NbW4Mo3 (space group Pmmm), (001) surface, ending in WMo over WMo and WMo
functional: r²SCAN
E_vac − EF: 4.67 eV

ErFe2Ge2 (space group I4/mmm), (101) face, top layer Fe, then Ge
functional: r²SCAN
E_vac − EF: 4.46 eV

Bi3S4 (space group C2/m), (20-1) face, top layer BiS, then S
functional: r2SCAN+rVV10
E_vac − EF: 3.87 eV

Rh2Al5 (space group P6_3/mmc), (0001) face, top layer Al, then 3 Al
functional: r²SCAN
E_vac − EF: 4.08 eV

Ni2Fe3Sn(PO4)6 (space group R3), (01-12) surface, ending in half a plane of Ni over 2 O
functional: r²SCAN
E_vac − EF: 7.75 eV

Ba2CoRhGa6 (space group R-3m), (0001) surface, ending in Rh over Ba
functional: r²SCAN
E_vac − EF: 2.77 eV

τ4-FeAl3Si2 (space group Pbcn), (110) face, top layer Al, then Si
functional: r²SCAN
E_vac − EF: 4.43 eV

cubic Laves phase YCo2 (space group Fd-3m), (110) face, top layer a half layer of Co, then YCo
functional: r²SCAN
E_vac − EF: 3.61 eV

VH2 (space group I4/mmm), (100) face, top layer a half layer of VH2, then VH2
functional: r²SCAN
E_vac − EF: 3.76 eV

SrPtIn (space group Pnma), (001) face, top layer Sr, then Pt
functional: r²SCAN
E_vac − EF: 2.61 eV

Zr5Sn3Se (space group P6_3/mcm), (10-10) face, top layer ZrSnSe, then Zr
functional: r²SCAN
E_vac − EF: 4.16 eV

Sc5Hf3N8 (space group R-3m), (01-12) face, top layer Sc3HfN4, then Sc2Hf2N4
functional: r²SCAN
E_vac − EF: 2.03 eV